Calculated properties

Within PBEsol, MgCdHg4Te6 in P3m1 (+1% biaxial strain in the (0001) plane) is found to have a lowest optical-branch frequency at the BZ center (negative for an imaginary mode) of 14.85 cm-1.

Within PET-OMat-S (machine-learned potential), Zr4Mo4Al3Ga in Amm2 ((001) biaxial strain, ε = +2.4%) is found to have a lowest optical-branch frequency at the BZ center (negative for an imaginary mode) of 66.05 cm-1.